First-principles data

Calculations on Ca2Sr2NaB3N6 (space group Fmmm) with LMBJ yield a hole mass (harmonic mean over directions) of 0.929 m_e.